DFT results

Q: What does PBE0-D3(BJ) on r2SCAN+rVV10 geometries give for one Kr atom in densified amorphous SiO2 (at one cell's bottleneck, in a ring of 8 Si and 8 O atoms, centred 1.84 Å from the nearest atom of the undisturbed glass, closest contact Kr to O 2.57 Å) (remark: not checked against measurements; the glass is a bond-switching model)?
A: The barrier to permeation (highest point of the easiest path through the glass, relative to the free gas) is 2.18 eV and the barrier to diffusion (highest point of the easiest path through the glass, relative to the lowest site) is 2.35 eV.

Q: What does PBE0-D3(BJ) on r2SCAN+rVV10 geometries give for one Ne atom in hydrogenated amorphous silicon, with 10% H (modelled as H12Si108) (at one cell's bottleneck, in a ring of 16 Si atoms, centred 1.38 Å from the nearest atom of the undisturbed glass, closest contact Ne to H 2.00 Å) (remark: not checked against measurements; a learned potential made the glass)?
A: The barrier to permeation (highest point of the easiest path through the glass, relative to the free gas) is 0.96 eV and the barrier to diffusion (highest point of the easiest path through the glass, relative to the lowest site) is 0.93 eV.

Task: estimate the r2SCAN+rVV10 result for one He atom in amorphous carbon-doped silicon oxide (SiCOH) with a methyl/Si molar ratio of two thirds (represented by Si27C18O45H54) (at one cell's bottleneck, centred 1.88 Å from the nearest atom of the undisturbed glass, closest contact He to H 2.03 Å) (remark: not checked against measurements; the glass is a bond-switching model).
Answer: barrier to permeation (highest point of the easiest path through the glass, relative to the free gas) 0.18 eV, barrier to diffusion (highest point of the easiest path through the glass, relative to the lowest site) 0.21 eV and zero-point correction to the barrier to permeation 0.03 eV

Q: What does r2SCAN+rVV10 give for one Xe atom in amorphous SiN:H containing 20 at.% hydrogen (modeled as Si44N62H26) (at one cell's bottleneck, in a ring of 8 Si and 8 N atoms, centred 1.27 Å from the nearest atom of the undisturbed glass, closest contact Xe to H 2.46 Å) (remark: not checked against measurements; the glass is a bond-switching model)?
A: The barrier to permeation (highest point of the easiest path through the glass, relative to the free gas) is 5.30 eV, the barrier to diffusion (highest point of the easiest path through the glass, relative to the lowest site) is 4.34 eV and the zero-point correction to the barrier to permeation is 0.02 eV.

Task: estimate the r2SCAN on r2SCAN+rVV10 geometries result for one N2 molecule in SiBCN (amorphous, 8 at% H, model formula Si28B24N54C8H10) (remark: not checked against measurements; the glass is a bond-switching model; for the intact gas, which may also react with the glass; in some cells what the saddle joins is unconfirmed, or the top is approximate, as no saddle converged, or counted from a lower form of the glass).
Answer: barrier to permeation (highest point of the easiest path through the glass, relative to the free gas, median over 5 cells) 1.57 eV

Task: estimate the rev-vdW-DF2 on r2SCAN+rVV10 geometries result for one Ne atom in a-SiCN:H (39 at.% H, Si36N22C28H54) (at one cell's bottleneck, centred 2.17 Å from the nearest atom of the undisturbed glass, closest contact Ne to H 2.28 Å) (remark: not checked against measurements; the glass is a bond-switching model).
Answer: barrier to permeation (highest point of the easiest path through the glass, relative to the free gas) 0.08 eV and barrier to diffusion (highest point of the easiest path through the glass, relative to the lowest site) 0.18 eV

Q: What does r2SCAN on r2SCAN+rVV10 geometries give for one Kr atom in SiOCN (amorphous, 11 at% H, model formula Si40O40N18C10H14) (at one cell's bottleneck, in a ring of 9 Si, 2 C, 4 N and 3 O atoms, centred 1.82 Å from the nearest atom of the undisturbed glass, closest contact Kr to H 2.44 Å) (remark: not checked against measurements; the glass is a bond-switching model)?
A: The barrier to permeation (highest point of the easiest path through the glass, relative to the free gas) is 2.03 eV and the barrier to diffusion (highest point of the easiest path through the glass, relative to the lowest site) is 2.12 eV.

Task: estimate the rev-vdW-DF2 on r2SCAN+rVV10 geometries result for one CO molecule in C96H54 model of a-C:H at 36 at% H (at one cell's bottleneck, in a ring of 21 C atoms, centred 1.32 Å from the nearest atom of the undisturbed glass, closest contact O to H 2.03 Å) (remark: not checked against measurements; the glass is a bond-switching model; for the intact gas, which may also react with the glass).
Answer: barrier to permeation (highest point of the easiest path through the glass, relative to the free gas) 1.27 eV and barrier to diffusion (highest point of the easiest path through the glass, relative to the lowest site) 1.65 eV

Q: What does rev-vdW-DF2 on r2SCAN+rVV10 geometries give for one HF molecule in non-crystalline SiO2 with 1 mol of OH per 6 mol of Si (simulation cell Si36O75H6) (remark: not checked against measurements; the glass is a bond-switching model; in some cells a lower path may be missing)?
A: The barrier to permeation (highest point of the easiest path through the glass, relative to the free gas, median over 5 cells) is 0.15 eV and the barrier to diffusion (highest point of the easiest path through the glass, relative to the lowest site, median over 5 cells) is 0.71 eV.

Task: estimate the r2SCAN+rVV10 result for one HCl molecule in phosphosilicate glass with one P to eight Si (modelled as Si32P4O74) (at one cell's bottleneck, in a ring of 8 Si and 8 O atoms, centred 1.66 Å from the nearest atom of the undisturbed glass, closest contact H to O 1.91 Å) (remark: not checked against measurements; the glass is a bond-switching model; for the intact gas, which may also react with the glass).
Answer: barrier to permeation (highest point of the easiest path through the glass, relative to the free gas) 1.36 eV, barrier to diffusion (highest point of the easiest path through the glass, relative to the lowest site) 1.79 eV and zero-point correction to the barrier to permeation 0.08 eV

Task: estimate the rev-vdW-DF2 on r2SCAN+rVV10 geometries result for one HCl molecule in organosilicate glass (SiCOH) with 25% of the bridging O atoms replaced by CH2 (Si32C16O48H32 supercell) (at one cell's bottleneck, centred 2.03 Å from the nearest atom of the undisturbed glass, closest contact H to O 1.89 Å) (remark: not checked against measurements; the glass is a bond-switching model; what the saddle joins is unconfirmed; the barrier is only a lower bound for its path).
Answer: barrier to permeation (highest point of the easiest path through the glass, relative to the free gas) 0.30 eV and barrier to diffusion (highest point of the easiest path through the glass, relative to the lowest site) 0.80 eV

Q: What does r2SCAN+rVV10 give for one CH4 molecule in OSG network (SiCOH) of composition Si22C22O33H66 with as many CH3 groups as silicon atoms (at one cell's bottleneck, centred 1.67 Å from the nearest atom of the undisturbed glass, closest contact H to H 2.10 Å) (remark: not checked against measurements; the glass is a bond-switching model)?
A: The barrier to permeation (highest point of the easiest path through the glass, relative to the free gas) is 0.25 eV, the barrier to diffusion (highest point of the easiest path through the glass, relative to the lowest site) is 0.47 eV and the zero-point correction to the barrier to permeation is 0.06 eV.

Q: What does PBE0-D3(BJ) on r2SCAN+rVV10 geometries give for one Ne atom in amorphous Si2N2O (remark: not checked against measurements; a learned potential made the glass)?
A: The barrier to permeation (highest point of the easiest path through the glass, relative to the free gas, median over 5 cells) is 1.91 eV and the barrier to diffusion (highest point of the easiest path through the glass, relative to the lowest site, median over 5 cells) is 1.82 eV.

Q: What does rev-vdW-DF2 on r2SCAN+rVV10 geometries give for one Ne atom in amorphous Si4O5N2 (at one cell's bottleneck, in a ring of 6 Si, 1 N and 5 O atoms, centred 2.07 Å from the nearest atom of the undisturbed glass, closest contact Ne to O 2.35 Å) (remark: not checked against measurements; a learned potential made the glass)?
A: The barrier to permeation (highest point of the easiest path through the glass, relative to the free gas) is 0.80 eV and the barrier to diffusion (highest point of the easiest path through the glass, relative to the lowest site) is 0.90 eV.

Q: What does rev-vdW-DF2 on r2SCAN+rVV10 geometries give for one HF molecule in amorphous silicon oxycarbide with 9% C and no H (modelled as Si42C10O64) (remark: not checked against measurements; the glass is a bond-switching model; for the intact gas, which may also react with the glass; in some cells a lower path may be missing, or one of the path's saddles is unconfirmed, so the barrier may be too low)?
A: The barrier to permeation (highest point of the easiest path through the glass, relative to the free gas, median over 5 cells) is -0.10 eV and the barrier to diffusion (highest point of the easiest path through the glass, relative to the lowest site, median over 5 cells) is 0.43 eV.

Task: estimate the PBE0-D3(BJ) on r2SCAN+rVV10 geometries result for one N2 molecule in BPSG dielectric containing three boron and two phosphorus atoms per 14 silicon atoms (represented by Si28B6P4O75) (at one cell's bottleneck, in a ring of 5 Si, 2 B and 7 O atoms, centred 1.97 Å from the nearest atom of the undisturbed glass, closest contact N to B 2.59 Å) (remark: not checked against measurements; the glass is a bond-switching model).
Answer: barrier to permeation (highest point of the easiest path through the glass, relative to the free gas) 1.17 eV and barrier to diffusion (highest point of the easiest path through the glass, relative to the lowest site) 1.34 eV

Task: estimate the r2SCAN+rVV10 result for one H2 molecule in amorphous ZrO2 network (at one cell's bottleneck, in a ring of 4 Zr and 4 O atoms, centred 1.66 Å from the nearest atom of the undisturbed glass, closest contact H to O 1.57 Å) (remark: not checked against measurements; a learned potential made the glass; for the intact gas, which may also react with the glass).
Answer: barrier to permeation (highest point of the easiest path through the glass, relative to the free gas) 2.06 eV, barrier to diffusion (highest point of the easiest path through the glass, relative to the lowest site) 1.73 eV and zero-point correction to the barrier to permeation 0.20 eV

Q: What does r2SCAN+rVV10 give for one triplet O2 molecule in organosilicate glass (SiCOH) with one methyl group to three Si (modelled as Si30C10O55H30) (at one cell's bottleneck, centred 1.77 Å from the nearest atom of the undisturbed glass, closest contact O to H 2.37 Å) (remark: not checked against measurements; the glass is a bond-switching model; the search can miss sites where the gas takes an electron or reacts)?
A: The barrier to permeation (highest point of the easiest path through the glass, relative to the free gas) is 0.20 eV, the barrier to diffusion (highest point of the easiest path through the glass, relative to the lowest site) is 0.45 eV and the zero-point correction to the barrier to permeation is 0.04 eV.

Q: What does rev-vdW-DF2 on r2SCAN+rVV10 geometries give for one CH4 molecule in hydrogenated amorphous silicon carbide (SiC:H) with 42% H (modelled as Si40C44H60) (remark: not checked against measurements; the glass is a bond-switching model; in some cells a lower path may be missing)?
A: The barrier to permeation (highest point of the easiest path through the glass, relative to the free gas, median over 5 cells) is 2.54 eV and the barrier to diffusion (highest point of the easiest path through the glass, relative to the lowest site, median over 5 cells) is 2.28 eV.

Q: What does r2SCAN on r2SCAN+rVV10 geometries give for one NH3 molecule in a-SiCN:H (21 at.% H, Si46N32C26H28) (at one cell's bottleneck, in a ring of 8 Si, 3 C and 5 N atoms, centred 1.33 Å from the nearest atom of the undisturbed glass, closest contact H to H 1.70 Å) (remark: not checked against measurements; the glass is a bond-switching model; bonds of the glass change; for the intact gas, which may also react with the glass; counted from a lower form of the glass; a lower path may be missing)?
A: The barrier to permeation (highest point of the easiest path through the glass, relative to the free gas) is 2.89 eV and the barrier to diffusion (highest point of the easiest path through the glass, relative to the lowest site) is 3.50 eV.

Task: estimate the PBE0-D3(BJ) on r2SCAN+rVV10 geometries result for one NH3 molecule in fluorosilicate glass (SiOF) with 7 atomic percent fluorine (model composition Si36F8O68) (at one cell's bottleneck, in a ring of 8 Si and 8 O atoms, centred 1.71 Å from the nearest atom of the undisturbed glass, closest contact H to O 2.15 Å) (remark: not checked against measurements; the glass is a bond-switching model; a lower path may be missing).
Answer: barrier to permeation (highest point of the easiest path through the glass, relative to the free gas) 0.57 eV and barrier to diffusion (highest point of the easiest path through the glass, relative to the lowest site) 1.14 eV